With PET-OMat-S (machine-learned potential), we obtain for the (110) surface of Ti₂MoMn₃ (#123) (4.2 Å slab) a specific surface energy of 2.35 J m⁻². Calculations on BaMgY2O5 (Immm) with SevenNet-0 (machine-learned potential) yield a lowest zone-centre optic mode frequency (negative when imaginary) of 54.24 cm⁻¹. With r²SCAN+SOC, we obtain for the (110) surface of Bi₃Te₂Se₂ (#12) (12.5 Å slab) (remark: doubtful: it includes the strain energy of another functional's geometry) a specific surface energy of 0.27 J m⁻². Calculations on Mg₂La₄HgSn (#47) with r²SCAN+D3(BJ) yield a density of states N(E) averaged over approximately EF ± 0.4 eV of 0.876 states/eV per atom. With DFT-HSE06, we obtain for Lu₄Zr₃O₁₂ (#2) a theoretical widest DOS gap near the Fermi level EF of 5.851 eV and a theoretical E_gap (HOMO-LUMO) of 5.851 eV. With DFT-PBEsol, we obtain for Ag₅AuCu₁₀ (#71) a formation energy from the elements of 0.07 eV atom⁻¹. Calculations on Mg2HgZn2Se5 (Cm) with SOGGA yield a theoretical widest DOS gap near the Fermi level EF of 0.494 eV and a theoretical E_gap (HOMO-LUMO) of 0.494 eV. Calculations on Bi substituting for Te (4-fold site) in SnAsTe3 (P-1) (1 in 18) with DFT-PBEsol yield a density of states N(E) averaged over approximately EF ± 0.4 eV of 0.337 states/eV per atom. Calculations on substitutional mercury on the indium site (Hg_In) (site 1 of 3) in In₅Al₂As₇ (#119) (1-in-10 replacement) with RS-DDH yield a theoretical E_gap (HOMO-LUMO) of 0.000 eV. Calculations on the (010) surface of Hf₂Co₄Ga₃ (#12) (6.4 Å slab) with DFT-PBEsol yield a density of states N(E) averaged over approximately EF ± 0.2 eV of 0.837 states/eV per atom and a spin polarization around the Fermi energy of -2.57 %. Calculations on SrTcO₃ (#12) with DFT-HSE06 yield a theoretical direct band gap of 1.583 eV. With DFT-r2SCAN, we obtain for Cd substituting for Cu in Cu2InFeSe4 (I-42m) (1 in 8) a lattice parameter a of 5.753 angstrom, a unit cell dimension c of 11.30 angstrom, a ⟨dNN⟩ (dopant site, 4-fold coordination) of 2.628 angstrom and a change in cell volume per atom of 2.240 %. Calculations on Sr₂Ag (#62) with r²SCAN+SOC yield a formation energy from the elements of -0.18 eV atom⁻¹. With DFT-PBEsol, we obtain for CaMgY₂ (#99) a density of states N(E) averaged over approximately EF ± 0.4 eV of 1.271 states/eV per atom. With DFT-PBEsol, we obtain for In₄Ga₄Te₇I (#74) (two widely spaced dopants) a d_min(I–I) of 6.218 angstrom. With DFT-PBEsol, we obtain for substitutional tin on the tantalum site (Sn_Ta) in a sheet of PtTa₂Se₆ (1-in-6 replacement) (remark: doubtful) a substitution energy of 3.05 eV. Calculations on the (11-20) surface of ZrNb₂CrC₄ (#160) (7.9 Å slab) with DFT-PBEsol yield a mean nearest-neighbour distance of 2.012 angstrom, a z_max − z_min of the slab's atomic positions of 6.426 angstrom and a shortest interatomic contact of 1.549 angstrom. With DFT-HSE06, we obtain for substitutional strontium on the potassium site (Sr_K) in KNaLi₂S₂ (#99) (1-in-4 replacement) a theoretical widest DOS gap near the Fermi level EF of 3.340 eV and a theoretical E_gap (HOMO-LUMO) of 0.000 eV. Calculations on ordered HfS₀.₅Te₁.₅ (#12) with rVV10 yield a formation energy from the elements of -0.97 eV atom⁻¹. With DFT-PBEsol, we obtain for substitutional nitrogen on the oxygen site (N_O) (site 2 of 2) in Mn₃B₂O₆ (#58) (1-in-24 replacement) (remark: not the ground state) a net spin magnetisation per cell of 59 μB and a max. atomic spin moment ms of 4.296 μB. With DFT-PBEsol, we obtain for a neutral Y vacancy in YFe2O4 (C2/m) (28-atom cell, from the pure elements) a formation enthalpy of 7.52 eV. With DFT-r2SCAN, we obtain for a neutral indium antisite on the gallium site (In_Ga) in ordered ScIn₀.₈Ga₀.₂ (#123) (40-atom simulation cell, with respect to the elemental phases) a formation enthalpy of 0.37 eV. With MS1, we obtain for a neutral aluminum interstitial (Alᵢ) in In₃AlP₂Sb₂ (#42) (32-atom supercell) a theoretical E_gap (HOMO-LUMO) of 0.000 eV. With DFT-r2SCAN, we obtain for the (010) surface of Pt₅PdGe₂Si (#38) (11.4 Å slab) a density of states N(E) averaged over approximately EF ± 0.2 eV of 0.325 states/eV per atom. Calculations on TiPtCuAl (F-43m) with DFT-PBEsol yield a formation energy from the elements of -0.72 eV atom⁻¹. With DFT-PBEsol, we obtain for La₂RuRh₃Si₂P₂ (#5) a formation energy from the elements of -1.11 eV atom⁻¹. Calculations on a film, in (0001) orientation, of TiGe₂ (t ≈ 11 Å, outermost Ti atoms replaced with V) with DFT-HSE06 yield a theoretical band-gap energy of 0.00 eV. With DFT (LDA), we obtain for Ir₃Si₂ (#164) (remark: doubtful: it includes the strain energy of another functional's geometry) a formation energy from the elements of -0.64 eV atom⁻¹. With mBEEF, we obtain for CsRb2K2LiBi2 (R-3m) a directionally averaged hole effective mass (harmonic mean) of 0.960 m0 and a mixing energy relative to Rb₃K₂LiBi₂ and Cs₃K₂LiBi₂ in the R-3m structure of -1.782 meV/atom. Calculations on ZnAs₂F₁₂ (#2) with HSE06+D3 yield a theoretical band-gap energy of 6.84 eV. Calculations on La₂Ir₂Al₃ (#12) with DFT-r2SCAN yield a lattice parameter a of 10.90 angstrom, a lattice constant b of 4.152 angstrom, a unit cell dimension c of 7.378 angstrom, a density of 8.413 g/cm^3, a mean nearest-neighbour distance of 2.708 angstrom and a lattice parameter β (conventional cell) of 118.5 degrees. With rev-vdW-DF2+U, we obtain for the (100) surface of rutile-type CrO₂ (8.8 Å slab) (remark: doubtful: it includes the strain energy of another functional's geometry) a specific surface energy of 1.56 J m⁻².